When an O atom (in C9H17HfN2O3; bonded to 2 O) of the adsorbed product of the step O-Hf(C5H5)(NMe2)2* + O3 → O-Hf(NMe2)2(C5H5O3)* (earlier: HfCp(NMe2)3 binds at O-H and loses NMe2 as HNMe2) on α-cristobalite SiO2(101) with 4.9 single silanols per nm² (coverage 0.61 per nm²) is calculated with r2SCAN ΔSCF on r2SCAN+rVV10 geometries (remark: its lab check passed, but had no case like this; the product may have lower forms; less sure, as electrons probably drifted into a level that the hole pulls down), the O 1s core-level binding energy (CLBE, from the surface's pre-adsorption vacuum level, aligned to one measured peak) is 539.95 eV, the binding energy offset of the oxygen 1s photoemission peak from the substrate's own peak is 1.98 eV and the final-state contribution to the O 1s core-level shift relative to the substrate peak is -0.74 eV.